compound, system, method, remark, zinc-67 quadrupolar coupling C_Q [MHz]
amorphous InGaZnO4 of low density (5.24 g/cm³), "Zn atom (bonded to 4 O; 3.30 Å from the defect) at an O vacancy holding one H (charge -1; as H on metal; the missing O was bonded to 2 Ga and 1 Zn; nearest metals Ga at 1.7 Å, Ga at 1.8 Å, Zn at 3.1 Å, Zn at 3.3 Å and In at 3.4 Å)", HSE06 on r²SCAN geometries, "such values missed their lab check; a learned potential made the glass; metals trap two of the electrons, and in HSE06 such forms are almost never as stable as charge +1", 24.4